(010) Rb2Se4Sn2Sr surface in C2/m, 8.4 Å slab / DFT-LDA / ionization energy: 4.00 eV